Calculated properties

At the DFT-r2SCAN level, MoReO$_6$ in P4/mmm ((001) in-plane biaxial strain of -2%) shows a D(E) averaged from about 0.2 eV below to about 0.2 eV above E$_F$ of 0.149 states/eV per atom, an energy relative to the unstrained structure of 23.40 meV atom⁻¹ and an average in-plane stress (σ$_{xx}$ + σ$_{yy}$)/2 (tensile > 0) of -15.01 GPa.
According to DFT-r2SCAN, Ta$_2$HfO$_6$ in P-3m1 has a D(E) averaged from about 0.2 eV below to about 0.2 eV above E$_F$ of 0.266 states/eV per atom.
At the DFT-PBEsol level, Au$_2$GeP$_2$ in Cmcm (remark: doubtful) shows a D(E) averaged from about 0.2 eV below to about 0.2 eV above E$_F$ of 0.300 states/eV per atom.
According to DFT-PBEsol, HfZrSe4 in Cmmm (at 4 GPa) has a D(E) averaged from about 0.2 eV below to about 0.2 eV above E$_F$ of 0.091 states/eV per atom.
According to DFT-PBEsol, PdTa$_3$Si$_4$ in Pm has a D(E) averaged from about 0.2 eV below to about 0.2 eV above E$_F$ of 0.483 states/eV per atom.
According to MS2, Ag$_5$Sr in P6/mmm has a D(E) averaged from about 0.2 eV below to about 0.2 eV above E$_F$ of 0.406 states/eV per atom.
According to DFT-PBE, L12 PdFe$_3$ (pressure: 3 GPa) has a D(E) averaged from about 0.2 eV below to about 0.2 eV above E$_F$ of 1.073 states/eV per atom, an average v$_F$ of 2.874 10⁵ m/s, a degree of spin polarisation around E$_F$ of -75.73 % and a maximum local spin moment of 2.757 μ_B.
At the r2SCAN+rVV10 level, 1T-TiTe2 in P-3m1 shows a D(E) averaged from about 0.2 eV below to about 0.2 eV above E$_F$ of 0.391 states/eV per atom and an average v$_F$ of 4.031 10⁵ m/s.
At the PW91 level, L12 FePd$_3$ ((001) in-plane biaxial strain of -1.2%) shows a D(E) averaged from about 0.2 eV below to about 0.2 eV above E$_F$ of 0.725 states/eV per atom, an average v$_F$ of 3.328 10⁵ m/s, a degree of spin polarisation around E$_F$ of -43.52 % and a maximum local spin moment of 3.354 μ_B. Experiment gives unstrained FePd3 (Cu3Au type, Pm-3m) an ordered moment of 2.73 μB (for Fe, 300 K, neutron diffraction and magnetization).
At the DFT-PBE level, Sc$_2$BGe$_2$ in I4/mmm shows a D(E) averaged from about 0.2 eV below to about 0.2 eV above E$_F$ of 0.572 states/eV per atom, a free-carrier plasma energy averaged over all directions of 3.795 eV, an intraband plasma frequency ω$_p$ (E ∥ ab) of 3.023 eV, an intraband plasma energy for polarisation parallel to the c axis of 4.993 eV, a ρ × λ (directional average) of 15.99 10⁻¹⁶ Ω m² and a basal-plane ρλ of 21.43 10⁻¹⁶ Ω m².
At the DFT-PBE level, cuprostibite (dicopper antimonide) ((001) in-plane biaxial strain of -0.75%) shows a D(E) averaged from about 0.2 eV below to about 0.2 eV above E$_F$ of 0.318 states/eV per atom, an energy relative to the unstrained structure of 0.778 meV atom⁻¹ and an average in-plane stress (σ$_{xx}$ + σ$_{yy}$)/2 (tensile > 0) of -1.058 GPa.
At the optB88-vdW level, PtTiSi$_2$ in Pmn2$_1$ shows a D(E) averaged from about 0.2 eV below to about 0.2 eV above E$_F$ of 0.427 states/eV per atom.